compound & system & theory & remark & E − E(AbbA BaC) [meV per unit cell] & interlayer distance between facing atomic planes [Å] & dipole potential step (upper vacuum relative to lower vacuum) [mV] \\
\hline
antiparallel bilayer of CdI2-type ZnBr2 on GaSe with its upper layer shifted 7/12 of the cell's long diagonal from AbbA AcB stacking & bottom-to-top lettering, capital letters mark anions, one common strained lattice for all layers, AbbA BaC registry at 1/3 & r2SCAN+rVV10 & not checked against measurements & 7.56 & 3.366 & 75.8 \\
antiparallel CdCl$_{2}$/GaSe heterobilayer with AbbA AcB stacking (CdCl$_{2}$ on top) & stacking notation starts at the bottom, capitals mark anions, common in-plane lattice imposed on the layers & DFT-LDA & not checked against measurements & 48.87 & 3.677 & 10.8 \\